Within vdW-DF-C09, a neutral vacancy on the Ag sublattice in Ag₂Sr₃ (R3̄) (calculated in a cell of 30 atoms) is found to have a density of states within about 0.4 eV of the Fermi level of 0.695 states/eV per atom.

A (001) film of CoPt (about 7 Å thick, with Ni for the outermost Pt) was studied in optPBE-vdW, where its work function equals 4.92 eV.